Compound	System	Theory	Remark	Reaction energy of the ligand's uptake [eV]
β-ZrF₄ (100) facet	reaction Zr(HCOO)3* + F* + HCOOH(g) → Zr(HCOO)4* + HF(g) at a top Zr atom (originally bonded to 6 F), 1.54 nm^2 surface supercell	RPBE//r²SCAN+rVV10	not checked against measurements; a state may be metastable	1.33